| Crystal | Symmetry | Functional | Remark | Mixing energy relative to TiIr<sub>3</sub> and TiZn<sub>3</sub> in the Pm-3m structure [meV atom⁻¹] |
|---|---|---|---|---|
| intermetallic Ti<sub>2</sub>Zn<sub>5</sub>Ir | I4/mmm | PET-OMAD-S (machine-learned potential) | doubtful: the cell and its end members may not have kept one structure | 20.20 |